Simulation summary

Q: What does r2SCAN+rVV10 give for K2I3Br in C2/m?
A: The formation energy per atom is -1.17 eV/atom.

Task: estimate the r2SCAN+D4 result for GeNH in P-43m, No. 215.
Answer: atomic volume 14.3 A^3/atom